Simulation summary

| crystal | space group | functional | remark | energy of mixing ΔE_mix (reference states: Mg₂CdZnSe₄ and Mg₂CdZnS₄, both in space group Cm) [meV atom⁻¹] |
|---|---|---|---|---|
| Mg₂CdZnSe₂S₂ | Cm, no. 8 | PBEsol+D3(BJ) | doubtful: it includes the strain energy of another functional's geometry | 2.050 |